## a-InGaZnO₄ model prepared by cooling at 270 K/ps, O atom (bonded to 1 In, 1 Ga and 1 Zn at 1.84 to 2.08 Å), defect-free, quenched sample 8
LAK on r2SCAN geometries results
remark: such values missed their lab check; a learned potential made the glass
¹⁷O quadrupole coupling constant (C_Q): 4.04 MHz

## a 5-layer stack of WS2 in AbA BcB AbA BaB CbC stacking, sites lettered from the bottom, anions in capitals
r2SCAN+rVV10 results
remark: not checked against measurements
energy of the conduction band bottom at 0.53 of the Γ-to-K line with the top-side vacuum level set to zero: -4.014 eV
layer 1 character of the conduction-band minimum (bottom layer = 1): 4 %
layer 2 character of the conduction-band minimum (bottom layer = 1): 13 %
layer 3 character of the conduction-band minimum (bottom layer = 1): 34 %
layer 4 character of the conduction-band minimum (bottom layer = 1): 33 %
layer 5 character of the conduction-band minimum (bottom layer = 1): 16 %

## polar Pca2₁ ZrO₂ containing Gd on 6.25% of cation sites together with compensating O-site vacancies on 1.56% of O sites, clamped to the polar phase's (001) plane at +1% biaxial strain, in its own lowest orientation, one quasi-random Zr30Gd2O63 cell
HSE06 on r2SCAN+rVV10 geometries results
remark: not checked against measurements
energy difference from the polar Pca2_1 film, E − E_film(Pca2_1): -5.8 meV per formula unit

## gaseous MoOF
ωB97M(2)//PBE0-D3(BJ) results
energy of the broken-symmetry doublet relative to the quartet: 53.5 kJ/mol

## β-Si₃N₄(0001) with 6.0 × 10¹⁴ cm⁻² OH and 6.0 × 10¹⁴ cm⁻² NH, reaction Mo(MeCp)(CO)2(NO) → Mo(MeCp)(CO)(NO)* + CO (Mo(MeCp)(CO)2(NO) = dicarbonyl(methylcyclopentadienyl)(nitrosyl)molybdenum), 1.50 nm² cell
r2SCAN+rVV10 results
remark: the slab has a lower form
partial charge of the reacting O atom at the transition state from Bader analysis: -1.48 e
partial charge of the reacting Mo atom at the transition state from Bader analysis: 1.58 e
partial charge of the reacting C atom at the transition state from Bader analysis: 1.09 e

## the gas-phase dissociation SiEt4⁺ → SiEt3 + C2H5⁺
ωB97M-V//ωB97X-D3(BJ) results
remark: not checked against measurements
dissociation energy D_0: 3.20 eV

## amorphous SiO₂ with one OH group per six Si atoms (Si₃₆O₇₅H₆ model), one triplet O2 molecule, at one cell's lowest site, centred 3.07 Å from the nearest atom of the undisturbed glass, closest contact O to H 2.84 Å
r2SCAN+rVV10 results
remark: not checked against measurements; the glass is a bond-switching model; the search can miss sites where the gas takes an electron or reacts
solution energy (relative to the free gas, negative if bound): -0.32 eV
zero-point vibrational energy (ZPVE) correction to the solution energy: 0.02 eV

## MoO₂Br* → MoOBr* + O* on Mo(110)
harmonic transition-state theory on rev-vdW-DF2 results
remark: this method missed its lab check on barriers; the saddle has no imaginary mode on a rigid slab; the saddle is mainly another motion than the bond's breaking
log10(kf/s⁻¹) at 200 °C: 8.6
log10(kf/s⁻¹) at 300 °C: 9.3
log10(kf/s⁻¹) at 400 °C: 9.7
log10 of the reverse rate constant in s⁻¹ at 300 °C, per site at unit coverages: 3.7

## fluorinated rutile SnO2(110), with 4.7 terminal F and 4.7 bridging F per nm², surface Sn atom (bonded to 4 O and 2 F; 2.1 Å below the surface's top heavy atom; one of 6 alike)
PBEsol ΔSCF on r2SCAN+rVV10 geometries results
remark: its lab check passed, but had no case like this; its calibration, in a metal, may not carry over
vacuum-referenced Sn 3d5/2 core-level binding energy calibrated against one experimental peak: 494.88 eV

## 3C-SiC:Te (F-43m, [Te] = 1.8×10²¹ cm⁻³, 3.7% of Si sites), periodic array of neutral dopants, at the undoped r2SCAN lattice, site symmetry -43m, no spin-orbit coupling
r²SCAN results
remark: the same calculation in HSE06 missed its lab check; another form is close in energy, and other methods may prefer it
computed bandgap shift upon doping, measured between the host-like band edges: -0.134 eV

## HfO₂ in the monoclinic P21/c phase, clamped to the polar phase's (011) plane at +2% biaxial strain, in its own lowest orientation
r²SCAN results
remark: not checked against measurements
minimum pseudocubic lattice parameter: 4.902 Å
intermediate axis length of the pseudocubic unit cell: 5.035 Å
largest of the three pseudocubic cell lengths: 5.352 Å

## Pca2₁ ZrO₂ with 6.25% Si on the cation sites, clamped to the polar phase's (001) plane at +1% biaxial strain, in its own lowest orientation, one quasi-random Zr30Si2O64 cell
r2SCAN+rVV10 results
remark: the best-oriented polar phase is strongly distorted
average volume per cation: 34.30 Å³
average biaxial film stress σf (compressive negative): 2.8 GPa

## an isolated pair of neutral Sc and Sr atoms, lowest electronic state found, the interaction energy over the bare nuclei's repulsion
scalar-relativistic r2SCAN results
remark: not checked against measurements
Coulomb screening factor for atoms 1.2 Å apart: 0.00643
Coulomb screening factor for atoms 1.3 Å apart: 0.00474
Coulomb screening factor for atoms 1.4 Å apart: 0.00350
Coulomb screening factor for atoms 1.5 Å apart: 0.00257
Coulomb screening factor for atoms 1.6 Å apart: 0.00187
Coulomb screening factor for atoms 1.8 Å apart: 0.000979

## V–Cs pair (neutral atoms, isolated), lowest electronic state found, positive if the Cs end is positive
scalar-relativistic r2SCAN results
dipole moment at a separation of 0.7 Å: -4.30 D
dipole moment at a separation of 0.8 Å: -1.46 D
dipole moment at a separation of 0.9 Å: 0.83 D
dipole moment at a separation of 1 Å: 1.23 D
dipole moment at a separation of 1.1 Å: 1.55 D
dipole moment at a separation of 1.2 Å: 0.30 D

## gas-phase dissociative ionization e⁻ + Ru(allyl)I → Ru(allyl) + I⁺ + 2 e⁻
PBE0-D3(BJ)//ωB97X-D3(BJ) results
remark: not checked against measurements; includes a large, rough spin-orbit shift
thermochemical threshold Eth(0 K): 13.47 eV

## one H2 molecule on free-standing graphene with a six-atom hole (one ring) whose 6 rim atoms are replaced by O
RPBE-D3(0) on r2SCAN+rVV10 geometries results
remark: r2SCAN+rVV10 missed its lab check on the few such cases measured
physisorption energy E_phys (negative if exothermic): -0.075 eV

## the gas-phase ligand exchange TiF4 + SiH2Cl2 → TiClF3 + SiH2ClF
CCSD(T)//ωB97X-D3(BJ) results
remark: not checked against measurements
ΔrH(298 K): -24.0 kJ/mol

## rhombohedral TiBaO₃ (R3m, no. 160), point defect Cuᵢ, with the pure elements as reservoirs
r2SCAN with HSE06 band edges results
remark: a lower state may be missing; not checked against measurements
E_form (EF at midgap): 2.73 eV
preferred defect charge q with the electron chemical potential at mid-gap: 2 e

## PbAgLu (P6̄2m, no. 189), r2SCAN structure
PBEsol + Boltzmann transport with a constant relaxation time results
remark: the same calculation in r2SCAN missed its lab check on Hall coefficients for a constant mean free path; so anisotropic that a polycrystal's value can lie far from the mean
ordinary low-field Hall coefficient RH for B ∥ a at 295 K (negative for electrons): -21.0 ×10⁻¹⁰ m³/C
initial slope dρ_H/dB of the ordinary Hall resistivity at 295 K for B ∥ c (negative if electron-like): 175 ×10⁻¹⁰ m³/C
ordinary ⟨RH⟩ (295 K, B → 0, orientation average): 44.3 ×10⁻¹⁰ m³/C

## SiO2 on Si0.75Ge0.25(001) strained to Si, Si dangling bond (backed by two Si and one Ge, a model of the Pb1 centre) near the interface, 1.0 Å into the Si0.75Ge0.25 from interface 1, total charge 0, reaction: Si• + HF → Si-F + H
HISS results
remark: one path at one site in one model; an end point may not be fully relaxed; not checked against measurements
EFS relative to neutral DB + HF(g): 0.50 eV
total-energy change from separated reactants to separated products: 0.49 eV

## surface reaction SiCl₃CH₃_ads → CH₃_ads + SiCl₃_ads on TaSi₂(101̄2), Si termination
harmonic transition-state theory on optB88-vdW//rev-vdW-DF2 results
remark: the same calculation in rev-vdW-DF2 missed its lab check on barriers
log10(kf/s⁻¹) at 200 °C: -5.4
log10(kf/s⁻¹) at 300 °C: -2.4
log10(kf/s⁻¹) at 400 °C: -0.3
log10 of the reverse rate constant in s⁻¹ at 300 °C, per site at unit coverages: -5.0
log10 of the reactive sticking coefficient at 300 °C: -14.1

## non-crystalline In–Ga–Zn oxide with [In]:[Ga]:[Zn] = 1:1:4, Zn atom (bonded to 4 O; 3.01 Å from the defect) at an O vacancy holding one H (charge +1; as H on metal; the missing O was bonded to 1 In and 2 Zn; nearest metals Zn at 1.8 Å, In at 2.0 Å, Zn at 3.0 Å, Zn at 3.1 Å and Ga at 3.1 Å)
LAK on r2SCAN geometries results
remark: such values missed their lab check; a learned potential made the glass
⁶⁷Zn quadrupole coupling constant (C_Q): 25.5 MHz

## CoSi₂, open step along [11-2] on the (111) surface, fluorite structure, unreconstructed, terrace ending in a whole Si-Co-Si layer, one layer high, from the vicinal (132) surface with terraces 7.5 Å wide, lowest-energy edge termination in PBEsol at midway chemical potentials, whose least coordinated atom is Si with 5 neighbours, with 1 more Si atom per period than the crystal and its terraces would have
r2SCAN+rVV10 on rescaled PBEsol geometries results
remark: this method missed its lab check
step energy per repeat unit at the midpoint of the pure-element chemical potential limits: 1377 meV
E_step per unit length (μ midway between the pure-element limits): 211.9 meV/Å
cobalt-rich step-edge formation energy per repeat (μ_Co at its pure-element value): 1701 meV
silicon-rich step-edge formation energy per repeat (μ_Si at its pure-element value): 1053 meV

## NH₂-terminated α-cristobalite SiO₂(101) (4.9 NH₂/nm²), band of the scissor of NH2 bonded to Si (one mode per cell) at the reacting site after the step N-H* + Hf(NEtMe)4 → N-Hf(NEtMe)3* + HNEtMe, 1.6 nm² cell
GGA-PBEsol results
remark: such values missed their lab check in r2SCAN+rVV10; one of several forms of this termination; the product may have lower forms
harmonic frequency: 1499 cm-1